At the LDA level, the (010) surface of Y2Cu2Ga in C2/c (10.8 Å film) shows an electron work function of 3.0 eV. According to r²SCAN, the (110) surface of Hf2Co4Ga3 in C2/m (11.1 Å film) (remark: doubtful) has an electron work function of 3.6 eV. At the PBEsol level, the (10-10) Ag2V3S6Te surface in No. 189 (4.7 Å thick film) shows an electron work function of 4.9 eV. At the vdW-DF-cx level, a (010) film of SrLa5Ag6 (about 8 Å thick ({110} on the underlying cubic axes), with Au for the outermost Ag) shows an electron work function of 2.4 eV. At the HSE06 level, the As_S defect (site 2 of 2) in a sheet of Mo3S2Se4 (25% As-doped) (remark: doubtful) shows an electron work function of 5.5 eV. According to r²SCAN, the (110) surface of Pd2AuBi in Fm-3m (7.0 Å film) has an electron work function of 4.6 eV. At the HSE06 level, the (100) surface of V4WRu intermetallic in No. 65 (4.2 Å thick film) shows an electron work function of 4.6 eV. According to HSE06, the (100) surface of CaCoSi in P4/nmm (17.4 Å film) has an electron work function of 3.5 eV. At the HSE06 level, the (110) surface of Hf5In in P4/mmm (8.8 Å film) shows an electron work function of 3.9 eV. According to HSE06, a (10-10) slab of MoPd5 intermetallic (approximately 8 Å in thickness, {11-20}-oriented in the parent hexagonal frame, platinum in place of the outermost palladium) has an electron work function of 5.3 eV. According to HSE06, the (101) surface of Ni2AuSn intermetallic in No. 139 (13.2 Å thick film) has an electron work function of 4.7 eV. According to r²SCAN, the (010) surface of strontium iridium silicide Sr2Ir2Si in No. 15 (9.2 Å thick film) has an electron work function of 2.9 eV. According to r²SCAN, the (101) surface of MgSc4Ag in P4/mmm (12.6 Å film) has an electron work function of 3.2 eV. At the r²SCAN level, the (110) surface of Sc2RhPd intermetallic in No. 123 (9.0 Å thick film) shows an electron work function of 3.8 eV. At the PBEsol level, the (001) surface of SrRhAs in P213 (6.5 Å film) shows an electron work function of 3.3 eV. According to r²SCAN, the (001) surface of MnNi3Ga intermetallic in No. 15 (8.2 Å thick film) (remark: doubtful) has an electron work function of 4.7 eV. According to r²SCAN, the (110) surface of Y3ZnGa2 intermetallic in No. 123 (7.4 Å thick film) (remark: doubtful: the cell's symmetry or starting geometry may have kept it from a lower structure) has an electron work function of 3.6 eV. According to PBEsol, the (110) surface of VNi5 in C2/m (9.4 Å film) has an electron work function of 4.9 eV. According to WC, the neutral v_Cl defect in a sheet of copper molybdenum chloride Cu2MoCl6 (36-atom supercell) (remark: doubtful) has an electron work function of 5.7 eV. At the HSE06 level, a (100) film of SrMg2PtGa (about 9 Å thick, with Al for the outermost Ga) shows an electron work function of 3.4 eV. According to PBEsol, the (100) surface of Ni5Sn intermetallic in No. 65 (3.7 Å thick film) has an electron work function of 4.8 eV. At the HSE12 level, the (100) surface of Hf2NiZnN in P4/nmm (10.2 Å film) shows an electron work function of 3.8 eV. At the AM05 level, the (10-10) surface of Ba2LaAg6 intermetallic in No. 191 (14.4 Å thick film) shows an electron work function of 2.2 eV. According to PBEsol, the (111) surface of niobium ruthenium boride Nb2Ru6B in No. 225 (9.1 Å thick film) has an electron work function of 5.1 eV.